First-principles data

With r2SCAN, we obtain for Br at the Σ5 (310)[001] symmetric tilt grain boundary in fcc Cu (substituting on the most open Cu site, one solute atom per 0.81 nm²) (remark: this method missed its lab check) a solute segregation energy, referenced to a substitutional site in bulk Cu (negative values favour segregation) of -1.22 eV.